First-principles data

With r2SCAN+D4, we obtain for HNa3O4Se [P-43m, cubic] a formation energy from the elements of -1.2 eV per atom. With SevenNet-l3i5 (machine-learned potential), we obtain for Cd2Mg2S3Se3Zn2 [P1, triclinic] a formation energy from the elements of -0.9 eV per atom. With r2SCAN+rVV10, we obtain for anti-K2NiF4-type Ba4Bi2O a formation energy from the elements of -1.7 eV per atom. With LDA, we obtain for H6PdRb2 [Fm-3m, cubic] a formation energy from the elements of -0.4 eV per atom. Calculations on O4SeTe [C222_1, orthorhombic] with GGA-PBEsol yield a formation energy from the elements of -0.9 eV per atom. Calculations on NaC2O2 [C2/m] with LDA (remark: doubtful: it includes the strain energy of another functional's geometry) yield a formation energy from the elements of -1.1 eV per atom. With GGA-PBEsol, we obtain for InLuOY2 [P4/mmm, tetragonal] a formation energy from the elements of -1.5 eV per atom. Calculations on La3RuZn2 [P4/mmm, tetragonal] with TPSS yield a formation energy from the elements of -0.2 eV per atom. Calculations on AgAu2In3 [P-4m2, tetragonal] with r2SCAN+SOC yield a formation energy from the elements of -0.2 eV per atom. With r²SCAN, we obtain for Cl4SSe3Y4 [Fmm2, orthorhombic] (remark: doubtful: it includes the strain energy of another functional's geometry) a formation energy from the elements of -2.4 eV per atom. Calculations on Ca2Zn3S4Se [I-4m2] with GGA-PBEsol yield a formation energy from the elements of -1.2 eV per atom. Calculations on Pd2NiSn [Fm-3m] with SevenNet-0 (machine-learned potential) yield a formation energy from the elements of -0.3 eV per atom. Calculations on Ga2GeMgN4 [I-42m, tetragonal] with HSE yield a formation energy from the elements of -0.6 eV per atom. With PET-MAD-S 1.6 (machine-learned potential), we obtain for Cd2Sc [P6/mmm, hexagonal] a formation energy from the elements of -0.3 eV per atom. Calculations on CGe3Si3Sn [P3m1, trigonal] with SCAN (remark: doubtful: it includes the strain energy of another functional's geometry) yield a formation energy from the elements of 0.2 eV per atom. Calculations on Sn4AsI3Br2 [C2/m] with r²SCAN yield a formation energy from the elements of -0.6 eV per atom. With r²SCAN, we obtain for Ag4GaInO8 [I-4, tetragonal] a formation energy from the elements of -0.6 eV per atom. With HSE, we obtain for AsB5N4 [Imm2, orthorhombic] a formation energy from the elements of -0.6 eV per atom. Calculations on Ta3Nb2Zn [P4/mmm] with HSE yield a formation energy from the elements of 0.0 eV per atom. Calculations on InS3Sn [P-31m, trigonal] with r2SCAN+D3(BJ) yield a formation energy from the elements of -0.6 eV per atom. With GGA-PBEsol, we obtain for PdSiTa [P-62m, hexagonal] a formation energy from the elements of -0.6 eV per atom. With GGA-PBEsol, we obtain for AuCuRhSc [Pmmm, orthorhombic] a formation energy from the elements of -0.6 eV per atom. Calculations on ordered NiSn0.5Ge1.5 [Pn-3m, cubic] with AM05 yield a formation energy from the elements of -0.2 eV per atom. With HSE, we obtain for HfMgPd2 [P6_3/mmc, hexagonal] (remark: doubtful: it includes the strain energy of another functional's geometry) a formation energy from the elements of -0.8 eV per atom. Calculations on Ti3W2Zn [Cmmm] with SG4 (remark: doubtful: it includes the strain energy of another functional's geometry) yield a formation energy from the elements of 0.0 eV per atom. With RPA@r2SCAN, we obtain for BeMg2O3 [Imm2] a formation energy from the elements of -2.9 eV per atom. Calculations on IrTa [I4_1/amd, tetragonal] with LDA yield a formation energy from the elements of -0.5 eV per atom. With OFR2, we obtain for AsCu3K2PRb [R3m, rhombohedral] a formation energy from the elements of -0.4 eV per atom. With GGA-PBEsol, we obtain for cesium tetrafluoroaurate (CsAuF4) [Immm, orthorhombic] a formation energy from the elements of -1.8 eV per atom. With MACE-MPA-0 (machine-learned potential), we obtain for C2P2Ta3Ti [P3m1, trigonal] a formation energy from the elements of -0.9 eV per atom. Calculations on Fe5PdPt2 [I4/mmm, tetragonal] with vdW-DF-cx (remark: doubtful: it includes the strain energy of another functional's geometry) yield a formation energy from the elements of -0.1 eV per atom. Calculations on Ir2B3 [P63/mmc] with GGA-PBEsol yield a formation energy from the elements of -0.2 eV per atom.